compound, space group, system, method, remark, result
"Ge(100)-p(2×2) + 6.3 HCl/nm², adsorbed on the bare buckled-dimer surface", -, in-plane supercell area: 1.28 nm2, r2SCAN+rVV10, "a rebuilt layer, which a real surface needn't reach; this method missed its lab check on level shifts", "shift of the vacuum level from the unmodified surface, relative to the potential deep in the slab 0.98 eV"
initially clean Cu(111) after adsorption of 1.5 I atoms per nm², -, "reaction HI(g) → I(surface) + 1/2 H2(g), in-plane supercell area: 0.66 nm2", r2SCAN+rVV10, this method missed its lab check, "integral reaction energy at this coverage, averaged from zero coverage -2.00 eV"
FeF(CO)⁻ formation from gaseous FeF(CO)₂ by electron-induced dipolar dissociation with loss of CO⁺, -, -, B2GP-PLYP-D3(BJ)//ωB97X-D3(BJ), not checked against measurements; a ground state's spin is unsure; spin-contaminated, "E_th (thermochemical, 0 K) 13.56 eV"
zinc-blende InAs, -, "arsenic monovacancy (V_As), q = +1", r2SCAN + T-matrix, not checked against measurements; the defect's scattering is probably a little low; a weak resonance can come from the cell's size; the host's gap nearly or wholly closes in this functional; a lower structure may have been missed; this charge state may not be the stable one, phonon frequency at the scattering resonance 2.4 THz
polar o-phase (Pca21) HfO₂ (010) film with 2 layers of metal ions and vacuum on both sides, -, "polar axis along c, 2 H₂O adsorbed on each surface per 26 Å² cell", HSE06 on r2SCAN+rVV10 geometries, this method missed its lab check; sensitive to the arrangement of H; the k-mesh can miss a band edge, ionization energy (IE) from the bulk VBM to the mean vacuum level of the two faces 7.81 eV
CH* → C* + H* on the Si-terminated (110) surface of Mo₅Si₃, -, -, RPBE//rev-vdW-DF2, -, forward activation barrier from the adsorbed reactant 1.59 eV
the reaction CH3CH2OH* → CH3CHOH* + H* on Ir(111) precovered with 11.6 F per nm², -, 1.03 nm² cell, r2SCAN+rVV10//rev-vdW-DF2, the same calculation in rev-vdW-DF2 missed its lab check on clean surfaces' barriers, "forward activation barrier from the adsorbed reactant 0.71 eV; activation energy of the reverse reaction from the separately adsorbed products 0.84 eV; transition-state destabilisation relative to the clean surface, both energies referenced to the gas (positive = less stable) -1.53 eV"
alpha-quartz SiO₂, "P3₂21, #154", "carbon dopant on an oxygen site (C_O), total magnetization (μB): 2 for q = 0, 1 for q = -1", r2SCAN, "such barriers missed their lab check, and real ones can be far lower", "Marcus activation energy for electron capture by the defect in charge state 0 0.25 eV; E_b,p (classical, CC diagram, q = -1 before capture) 1.87 eV; hole capture barrier from Marcus theory (initial charge state -1) 1.72 eV"
a-Si₃N₄ with an areal density of 4.3 per nm² for NH₂ and 4.3 per nm² for NH, -, "reaction N-H* + HfCp2Cl2 → N-Hf(C5H5)Cl2* + CpH (HfCp2Cl2 = dichlorobis(cyclopentadienyl)hafnium), 1.16 nm² periodic slab model", optB88-vdW//r2SCAN+rVV10, not checked against measurements; its edge-sharing tetrahedra may be unusually reactive; one patch of a glass that a learned potential made; the slab has a lower form, "ΔE_r for forming the adsorbed products from the non-interacting reactants -0.03 eV; reaction energy to the fully separated products, referenced to the separated reactants 0.50 eV; ΔE_r for non-interacting reactants going to non-interacting products, with the surface annealed -0.15 eV; desorption energy of the gaseous by-product 0.53 eV"
reaction Ru(CH3)Cp(CO)2* → Ru(CH2)Cp(CO)2* + H* on Ru(0001), -, -, r2SCAN+rVV10//rev-vdW-DF2, the same calculation in rev-vdW-DF2 missed its lab check; it probably has a faster way to split, forward activation barrier from the adsorbed reactant 0.25 eV; saddle-point energy with respect to the gaseous reactant -3.08 eV
O_N in an amorphous-SiO₂ stack between TaN(001) electrodes carrying 4.0×10¹⁴ additional O per cm², -, "at interface 1 in the electrode's terminating plane, bound to 5 Ta, defect density 8.0×10¹³ per cm²", PBEsol, one site in one model, net Bader charge of the O atom -1.33 e
interstitial O in amorphous In2O3, -, "at a site where it rests at charge 0 as a peroxide ion, with O bonded to In at 2.16 Å, In at 2.22 Å, and O bonded to In at 2.11 Å, In at 2.33 Å, In at 2.53 Å, Fermi level at the conduction band minimum, against ½O2", HISS, "a learned potential made the glass; not checked against measurements, and a related check on crystals missed; a single hole may be bound too weakly; one site in one model", formation energy of the defect in the -1 charge state 0.59 eV
gaseous RuClBr3, -, name: tribromochlororuthenium, B2GP-PLYP-D3(BJ)//ωB97X-D3(BJ), not checked against measurements; spin-contaminated, vertical electron affinity 2.68 eV
Heusler Ni₂ZrIn, -, r²SCAN geometry, LAK, -, average Fermi velocity 3.69 ×10⁵ m/s
ordered Ga₀.₁₂₅Al₀.₈₇₅N, "Cm, #8", "phosphorus dopant on an aluminum site (P_Al), ordered alloy, 4b site with 4 N nearest neighbors at an average distance of 1.89 Å, chemical potentials set to those of the pure elements", r2SCAN with HSE06 band edges, not checked against measurements, defect formation energy at mid-gap 3.23 eV; thermodynamically stable charge state at E_F = E_VBM + E_g/2 2 e
diamond cubic Si, "Fd3̄m, #227", "aluminum interstitial defect (Alᵢ), total magnetization (μB): 1 for q = +2, 0 for q = +1", HISS, such values missed their lab check, "vertical emission energy for recombination of a conduction band electron with the defect in charge state +2 1.00 eV; vertical excitation energy from the defect level to the CBM, initial charge state +1 1.02 eV; vertical emission energy for radiative hole capture at charge state +1 0.40 eV; E_abs for hole photoemission to the valence band from q = +2 (vertical) 0.42 eV"
a-InGaO (In:Ga = 3:1), -, "O atom (neighbours Ga at 1.82 Å (which has 4 O), In at 2.19 Å (6 O), In at 2.31 Å (6 O), In at 2.41 Å (6 O)), quenched structure 3, no defects", r2SCAN, not checked against measurements; a learned potential made the glass, "O 1s binding energy shift without final-state effects, relative to the O average in the defect-free film 0.44 eV"
InGaZnO₄, "P2/m, #10", "lithium dopant on a zinc site (Li_Zn), ordered cations, ground-state configuration in each charge state", r2SCAN, not checked against measurements, "relaxation volume at charge -1, Fermi level at the top of the valence band -3.8 Å3; defect relaxation volume in charge state -1 at E_F = E_CBM -7.0 Å3; biaxial strain coefficient of the formation energy ((001) plane, tensile strain positive) in charge state -1, Fermi energy at the valence-band maximum -48 meV/%; strain derivative of the defect formation energy under uniaxial tension along [100], charge state -1, Fermi level at the VBM -9 meV/%"
the aqueous equilibrium [B(OH)4]⁻ + C6H6O2 ⇌ [B(C6H4O2)(OH)2]⁻ + 2 H2O, -, "ligand, in any protonation state: catecholate", DLPNO-CCSD(T)/CBS//B3LYP-D4 plus ωB97M-V/SMD solvation with no outer waters, "not checked against measurements, and ωB97M-V/SMD's mean absolute error on binding constants is 8.1 log units", log10 equilibrium constant (25 °C) 7.8
polar Pca2₁ phase of Hf₀.₅Zr₀.₅O₂ with 6.25 cat.% Gd and compensating vacancies on 1.56% of O sites, -, "(001)-oriented film at 0% epitaxial strain, biaxial, one Hf₁₅Zr₁₅Gd₂O₆₃ special quasirandom structure, uniform switching through the Pbcm phase, oxygen ions passing through the cation planes", LDA, the same calculation in r2SCAN+rVV10 missed its lab check; real films switch at far lower fields, "intrinsic switching field from the maximum slope of the energy path, forward 17.6 MV/cm; E_c,int from the path's maximum slope, backward direction 17.1 MV/cm"
gaseous tris(acetylacetonato)indium (In(acac)3), -, "In atom (bonded to 6 O), isolated molecular species", r2SCAN ΔSCF on r2SCAN+rVV10 geometries, "its lab check passed, but lacked some of these elements; its calibration, in a metal, may not carry over", "In 3d5/2 BE (vs. E_vac, one-point calibration to experiment) 449.78 eV"
RhH(PF3)3 adsorbed on Al/Rh-terminated RhAl(110), -, -, optB88-vdW//rev-vdW-DF2, "the same calculation in rev-vdW-DF2 missed its lab check; some starts fell apart, so it may be short-lived", "E_f (vs. Rh(s), HF(g), PH₃(g), H₂(g)) -8.48 eV"
amorphous HfF₄, -, "reaction Hf(CH3)2* + F* + CH4(g) → Hf(CH3)3* + HF(g) at a top Hf atom (originally bonded to 6 F), in-plane supercell area: 1.39 nm2", HSE06-D3(BJ)//r2SCAN+rVV10, not checked against measurements; one site of one small amorphous model, ligand-uptake reaction energy 2.79 eV
"thermal ALD of Rh on Rh(211) from Rh(cod)Cp, then H2", -, "doses: 10 Pa for 2 s then 100 Pa for 10 s, with 5 s purges, cod: 1,5-cyclooctadiene", a mean-field microkinetic model on optB88-vdW//rev-vdW-DF2 (worse than guessing on published processes), "this model missed its lab check; every site acts as a step edge in the model; the precursor already loosens a ligand as it lands; the model has no sink for the precursor's carbon, so any that stays limits growth; no growth of Rh; that may be false, as this functional puts deposition too far uphill", net number of Rh atoms deposited per unit area per cycle at 100 °C 0.00 atoms/nm²; net number of Rh atoms deposited per unit area per cycle at 200 °C 0.00 atoms/nm²